{"compound": "Si-doped orthorhombic Pbcn HfO2 with 6.25% of cation sites doped", "system": "clamped to the polar phase's (111) plane at +3% biaxial strain, in its own lowest orientation, one quasi-random Hf30Si2O64 cell", "method": "HSE06 on r2SCAN+rVV10 geometries", "remark": "not checked against measurements", "energy relative to the monoclinic film [meV per formula unit]": -13.7}
{"compound": "t-ZrO2:Mg (P42/nmc) with 3.12% Mg on the cation sublattice and 1.56% charge-compensating V_O on the O sublattice", "system": "stress-free, one quasi-random Zr31MgO63 cell", "method": "LDA", "remark": "not checked against measurements", "shortest edge of the pseudocubic cell [Å]": 5.029, "middle edge of the pseudocubic cell [Å]": 5.029, "longest edge of the pseudocubic cell [Å]": 5.097}